{"compound": "RbCl", "space_group": "R3m, No. 160", "system": "Se-for-Cl substitution (Se_Cl) (site 2 of 2), site fraction 1/14", "method": "ωB97X", "calculated HOMO-LUMO energy gap ΔEHL [eV]": 6.623, "M_tot per cell [μ_B]": 1}
{"compound": "ordered Ge0.5SiSn0.5C", "space_group": "P1, No. 1", "system": "neutral C vacancy (V_C) (site 1 of 3), cell size N_atoms = 24", "method": "HSE", "calculated HOMO-LUMO energy gap ΔEHL [eV]": 0.192}
{"compound": "Al6As5Sb", "space_group": "Pm, No. 6", "system": "neutral Al vacancy (V_Al) (site 2 of 6), cell size N_atoms = 24", "method": "r2SCAN0", "calculated HOMO-LUMO energy gap ΔEHL [eV]": 0.000}
{"compound": "stannite Cu2ZnGeSe4", "system": "Al-for-Cu substitution (Al_Cu), site fraction 1/10", "method": "HSE", "calculated HOMO-LUMO energy gap ΔEHL [eV]": 0.000}
{"compound": "SrSn2", "space_group": "P-3m1", "system": "Bi substituting for Sn, 1 in 18", "method": "BLYP", "calculated HOMO-LUMO energy gap ΔEHL [eV]": 0.000}
{"compound": "YSc6InSiN7", "space_group": "P1, No. 1", "system": "near configuration", "method": "GGA-PBEsol", "calculated HOMO-LUMO energy gap ΔEHL [eV]": 0.024}
{"compound": "Zn7S6Te", "space_group": "R3m", "system": "neutral S vacancy (site 3 of 6), 42-atom cell", "method": "GGA-PBEsol", "calculated HOMO-LUMO energy gap ΔEHL [eV]": 0.097}
{"compound": "Ge3Si13", "space_group": "P1", "system": "neutral Si vacancy (site 3 of 7), 32-atom cell", "method": "HSE", "calculated HOMO-LUMO energy gap ΔEHL [eV]": 0.000}
{"compound": "stannite-type Cu₂ZnGeS₄", "system": "boron substitutional on zinc, 1/4 substitution", "method": "GGA-PBEsol", "calculated HOMO-LUMO energy gap ΔEHL [eV]": 0.000}
{"compound": "ordered Ga0.75Al0.25As", "space_group": "R3m, No. 160", "system": "neutral Ga vacancy (V_Ga) (site 6 of 6), cell size N_atoms = 48", "method": "DFT-LDA", "calculated HOMO-LUMO energy gap ΔEHL [eV]": 0.000}
{"compound": "monoclinic CaGe2O5", "system": "Ga-for-Ge substitution (Ga_Ge) (6-fold site), site fraction 1/8", "method": "MS-PBEl", "calculated HOMO-LUMO energy gap ΔEHL [eV]": 0.000}
{"compound": "SiO2", "space_group": "P6_322, No. 182", "system": "Ir-for-Si substitution (Ir_Si), site fraction 1/12", "method": "DSH", "calculated HOMO-LUMO energy gap ΔEHL [eV]": 6.159, "M_tot per cell [μ_B]": 1, "largest atomic spin magnetic moment [μ_B]": 0.728}